DFT results

When interstitial H (charge -1; 8.2 Å into the Si from the interface; nearest its centre are H at 0.0 Å, Si at 1.7 Å and Si at 2.4 Å) in a stack of SiO2/Si(110) is calculated with PBEsol on HSE06 geometries (remark: atoms' shifts narrowly missed their lab check; one small model of the interface), the initial-state Si 2p binding-energy shift caused by the defect (one atom 1.7 Å from the defect's centre) is -0.45 eV, the initial-state Si 2p binding-energy shift caused by the defect (one atom 2.4 Å from the defect's centre) is -0.33 eV, the initial-state Si 2p binding-energy shift caused by the defect (mean over 2 atoms 2.5 Å from the defect's centre) is -0.32 eV, the initial-state Si 2p binding-energy shift caused by the defect (mean over 3 atoms 2.6 Å from the defect's centre) is -0.44 eV, the initial-state Si 2p binding-energy shift caused by the defect (mean over 3 atoms 2.9 Å from the defect's centre) is -0.26 eV and the initial-state Si 2p binding-energy shift caused by the defect (one atom 4.2 Å from the defect's centre) is -0.56 eV.